Computed values

Formula & Case & Functional & Remark & Mean length of the stretching bonds [Å] & Cartesian force constant between the bond's two atoms (along the bond) [eV/Å²] \\
\hline
Q³ α-cristobalite SiO$_2$(101) surface (4.9 SiOH nm⁻²) & band of the symmetric N-H stretch of NH2 bonded to Hf (one mode per cell) at the reacting site after the step O-HfBr3* + NH3 → O-HfBr2(NH2)* + HBr (earlier: HfBr4 binds at O-H and loses Br as HBr), cell area 1.6 nm² & r2SCAN+rVV10 & the product may have lower forms & 1.015 & 41.2 \\